First-principles data

formula; case; functional; remark; NQCC C_Q for ¹⁷O [MHz]
a-InGaZnO4 cooled at a rate of 270 × 10¹² K/s; "O atom (bonded to 1 In, 1 Ga and 1 Zn; 2.58 Å from the defect) at interstitial H (charge -1; as H on metal; nearest metals Zn at 1.6 Å, In at 2.1 Å, Ga at 2.3 Å, Ga at 2.9 Å and Ga at 3.0 Å)"; HSE06 on r²SCAN geometries; "such values missed their lab check; a learned potential made the glass; usually not the lowest form at this charge"; 6.45